crystal & space group & theory & distance to the next valence band [eV] \\
\hline
Ba5Cd2Sb4O2 & C2/m & r2SCAN+rVV10 & 0.45 \\
RaCu$_2$O$_2$ (radium copper oxide) & I4$_1$/amd & DFT (r2SCAN) & 0.11 \\
BaPrCuTe$_3$ (barium praseodymium copper telluride) & Cmcm & r2SCAN+rVV10 & 0.00 \\
Ca6Sn2NH & Fm-3m & DFT (r2SCAN) & 0.00 \\
Cs$_2$TlIrF$_6$ (cesium thallium iridium fluoride) & Fm$\bar{3}$m & DFT (r2SCAN) & 0.00 \\
Li$_2$Mg$_5$H$_{12}$ (lithium magnesium hydride) & C2/m & DFT (r2SCAN) & 0.37 \\
Ca$_3$GeTe$_4$ & Pmn2$_1$ & r2SCAN+rVV10 & 0.00 \\
SnTa$_2$O$_6$ (tin tantalum oxide) & C2/m & DFT (r2SCAN) & 2.22 \\
Na$_2$Cd$_2$Se$_2$S & C2/m & r2SCAN+rVV10 & 0.00 \\
CaYSe$_2$F & P4/nmm & DFT (r2SCAN) & 0.00 \\
NbO(N2H6)F5·H2O & Pnma & r2SCAN+rVV10 & 0.00 \\
LuHI2 & P63/mmc & r2SCAN+rVV10 & 0.29 \\